Task: estimate the r2SCAN with semicore states result for an O atom (bonded to 4 In at 2.13 to 2.31 Å) in amorphous indium gallium oxide with an atomic In:Ga ratio of 3:1 (defect-free, quenched sample 3) (remark: such values missed their lab check; a learned potential made the glass).
Answer: ¹⁷O C_Q 2.76 MHz

Task: estimate the PBEsol result for tungsten at the Σ13 (31-40)[0001] symmetric tilt boundary of hexagonal close-packed Ru (one solute atom per 0.83 nm²) (remark: only its sign in r2SCAN was checked against measurements).
Answer: Δ(2γ_int) per solute atom in the Rice-Wang model, solute in the as-cleaved position (negative = embrittling) 0.35 eV

Q: What does r2SCAN on HSE06 geometries give for a S-vacancy complex in diamond cubic Si (charge +1, spin 1/2, about Cs symmetry, nucleus: Si with 3 Si at 2.34 Å, with the most spin)?
A: The spin density integrated over the atom's Voronoi cell is 0.525 electrons.

Task: estimate the rev-vdW-DF2 result for a bilayer of GaSe-type Ga2SSe (Se-Ga-Ga-S from the bottom) on H-MoTe2 sliding from AbA BccB to AbA CaaC stacking (sites lettered from the bottom, anions in capitals, strained to a common lattice) (remark: not checked against measurements; sensitive to the choice of valence shells).
Answer: interlayer binding energy (in AbA BccB stacking) 19.23 meV/Å², sliding barrier (out of AbA BccB stacking) 20.07 meV per unit cell, sliding barrier per area (out of AbA BccB stacking) 1.785 meV/Å², sliding barrier (out of AbA CaaC stacking) 11.14 meV per unit cell and peak interlayer shear stress (out of AbA BccB stacking) 400 MPa